formula & system & functional & remark & result \\
\hline
amorphous SiO2 film surface with an areal OH density of 4.1/nm² & reaction O-H* + SiPh(OMe)3 → O-SiPh(OMe)2* + MeOH (SiPh(OMe)3 = trimethoxy(phenyl)silane), slab cell with a surface area of 1.45 nm² & r²SCAN+rVV10 & one patch of a glass that a learned potential made; the slab has a lower form & net Bader charge of the reacting H atom at the TS 0.65 e; net Bader charge of the reacting Si atom at the TS 3.22 e \\
amorphous TiO2 film surface with an areal OH density of 4.1/nm² & reaction [C6H5N]H* + Hf(NMe2)4 → [C6H5N]Hf(NMe2)3* + HNMe2 (Hf(NMe2)4 = tetrakis(dimethylamido)hafnium) at a full inhibitor layer of aniline (bound by aniline + OH* → C6H6N* + H2O; 2.7 per nm²), slab cell with a surface area of 1.46 nm² & r²SCAN+rVV10 & one patch of a glass that a learned potential made & net Bader charge of the reacting H atom at the TS 0.46 e; net Bader charge of the reacting Hf atom at the TS 2.43 e \\